Crystal & Case & Method & Remark & Result \\
\hline
clean Si(111)-2×2 with adatoms & reaction H2O(g) → OH* + H* (dissociative adsorption; OH goes to the Si adatom and H to the Si rest atom) at an adatom and the nearest rest atom (bare Si and bare Si), simulation cell of area 1.54 nm² & transition-state theory on rev-vdW-DF2//r²SCAN+rVV10 & r2SCAN+rVV10 missed its lab check on barriers & log10 of the rate of crossing the barrier in s⁻¹ (from the gas at 1 Torr, per free site, 400 °C) 3.7; log10 of the rate of crossing the barrier in s⁻¹ (from the gas at 1 Torr, per free site, 600 °C) 3.4; log10 of the rate of crossing the barrier in s⁻¹ (from the gas at 1 Torr, per free site, 800 °C) 3.2; log10 of the rate of crossing the barrier in s⁻¹ (from the gas at 1 Torr, per free site, 1000 °C) 3.1; log10 of the rate constant of crossing the barrier in s⁻¹ (from the adsorbed state, 400 °C) 11.0; log10 of the rate constant of crossing the barrier in s⁻¹ (from the adsorbed state, 600 °C) 11.0 \\
Si0.5Ge0.5(100)-(2×1), with one H on each dimer atom & etch step (*GeH)(*Si)2SiH + HCl(g) → (*GeH)(*Si)SiHCl + *SiH (HCl breaking the Si-Si back bond), at the Si that starts bonded to H at 1.49, Si at 2.35, Si at 2.36 and Ge at 2.46 Å, whose 2.36 Å bond breaks, 1.22 nm² cell & transition-state theory on HSE06-D3(BJ)//r²SCAN+rVV10 with a ωB97M-V cluster correction & r2SCAN+rVV10 missed its lab check on barriers; a lower path may exist; one random arrangement of the alloy & log10 of the rate of crossing the barrier in s⁻¹ (from the gas at 1 Torr, per free site, 25 °C) -19.0; log10 of the rate of crossing the barrier in s⁻¹ (from the gas at 1 Torr, per free site, 250 °C) -9.5; log10 of the rate of crossing the barrier in s⁻¹ (from the gas at 1 Torr, per free site, 600 °C) -4.2; log10 of the rate constant of crossing the barrier in s⁻¹ (from the adsorbed state, 25 °C) -12.8; log10 of the rate constant of crossing the barrier in s⁻¹ (from the adsorbed state, 250 °C) -2.2 \\
α-cristobalite SiO₂(101) with 4.9 single Si-OH groups per nm² & etch step (*O)2(*S)SiF + H2O(g) → (*O)(*S)SiF(OH) + *OH (H2O breaking the Si-O back bond; S in place of one of the site's O neighbours), cell area 1.63 nm² & transition-state theory on HSE06-D3(BJ)//r²SCAN+rVV10 & r2SCAN+rVV10 missed its lab check on barriers & log10 of the rate of crossing the barrier in s⁻¹ (from the gas at 1 Torr, per free site, 25 °C) -19.3; log10 of the rate of crossing the barrier in s⁻¹ (from the gas at 1 Torr, per free site, 250 °C) -10.3; log10 of the rate of crossing the barrier in s⁻¹ (from the gas at 1 Torr, per free site, 600 °C) -5.3; log10 of the rate constant of crossing the barrier in s⁻¹ (from the adsorbed state, 25 °C) -18.4; log10 of the rate constant of crossing the barrier in s⁻¹ (from the adsorbed state, 250 °C) -5.5; log10 of the rate constant of crossing the barrier in s⁻¹ (from the adsorbed state, 600 °C) 1.4 \\